Computed values

Compound; Space group; Case; Method; Result
GaSe; -; 2D sheet, biaxially strained in plane by +1.2%; PBE; "energy relative to the unstrained cell 1.977 meV/atom; mean in-plane stress, positive in tension 0.981 N/m"
ordered Sn₀.₂₅Ge₀.₇₅S; Pm, #6; ε = +1% along [100], all other strain components zero; PBEsol; "energy relative to the unstrained cell 0.399 meV/atom; uniaxial stress, positive in tension 0.658 GPa"
Ni3Cu; I4/mmm; +3% uniaxial strain along [110]; MEAM (force field); "energy relative to the unstrained cell 5.946 meV/atom; uniaxial stress, positive in tension 5.389 GPa"
SiO₂; Cmcm, #63; -0.5% biaxial strain parallel to (100); non-SCC DFTB (tight binding); "energy relative to the unstrained cell 0.246 meV/atom; mean in-plane stress, positive in tension -0.428 GPa"
ordered Ta₀.₅Nb₀.₅Ru; P4/mmm, #123; +1.6% biaxial (001) strain at constant perpendicular cell length; PET-OMat-S (machine-learned potential); "energy relative to the unstrained cell 12.61 meV/atom; mean in-plane stress, positive in tension 7.582 GPa"
PbO; -; 2D sheet, +1.5% in-plane uniaxial strain perpendicular to the shortest lattice vector; PET-OMat-S (machine-learned potential); "energy relative to the unstrained cell 0.348 meV/atom; uniaxial stress, positive in tension 0.133 N/m"
FeInO₃; P6₃/mmc, #194; under +1.8% shear between [0001] and [11-20]; PET-OMat-S (machine-learned potential); "energy relative to the unstrained cell 0.975 meV/atom; shear stress 1.421 GPa"
LaMn2Li3; P6/mmm; -2.4% uniaxial strain along [1-100]; PET-OMat-S (machine-learned potential); "energy relative to the unstrained cell 1.108 meV/atom; uniaxial stress, positive in tension -0.812 GPa"